DFT results

When the tetragonal ordered W0.5Mo0.5Pd2 (101) surface [P4/mmm] (10.6 Å thick film) is calculated with EAM (force field), the specific surface energy is 1.91 J/m².
We ran HISS on the tetragonal Al2AsGaSb2 (100) surface [I-4m2] (6.4 Å thick film) (remark: doubtful: it includes the strain energy of another functional's geometry) and found that its specific surface energy is 0.74 J/m².
When the monoclinic Al2As2InN (010) surface [Cm] (3.7 Å thick film) is calculated with MS-PBEl (remark: doubtful: it includes the strain energy of another functional's geometry), the specific surface energy is 0.42 J/m².
When the (001) surface plane of monoclinic yttrium disulfide (YS2) [P2_1/c] (3.9 Å thick film) is calculated with DFT (LDA) (remark: doubtful: it includes the strain energy of another functional's geometry), the specific surface energy is 0.76 J/m².
When the tetragonal Fe2MnNi3 (100) surface [P4/nmm] (7.0 Å thick film) is calculated with PET-OMat-S (machine-learned potential), the specific surface energy is 2.32 J/m².
We ran DFT (r2SCAN) on the tetragonal ScZn4Zr5 (110) surface [P4/mmm] (4.6 Å thick film) and found that its specific surface energy is 1.66 J/m².
We ran DFT (r2SCAN) on the hexagonal NbSiTi (10-10) surface [P-62m] (17.6 Å thick film) and found that its specific surface energy is 2.56 J/m².
When the (001) surface plane of orthorhombic rubidium pentafluoroantimonate(III) (Rb2SbF5) [Cmcm] (10.2 Å thick film) is calculated with r2SCAN+D4 (remark: doubtful: it includes the strain energy of another functional's geometry), the specific surface energy is 0.33 J/m².
When the tetragonal CoGaGe (100) surface [P4/nmm] (5.9 Å thick film) is calculated with DFT (PBEsol), the specific surface energy is 1.36 J/m².
When the (101) surface of Sr2PdGa10 [I4/mmm] (12.9 Å film) is calculated with PET-OMAD-S (machine-learned potential), the specific surface energy is 0.79 J/m².
When the orthorhombic Ag3Au2 (010) surface [Immm] (4.1 Å thick film) is calculated with MACE-MPA-0 (machine-learned potential), the specific surface energy is 0.83 J/m².
When the (100) surface of VNiSi [Pnma] (14.8 Å film) is calculated with hybrid DFT (HSE06) (remark: doubtful: it includes the strain energy of another functional's geometry), the specific surface energy is 3.17 J/m².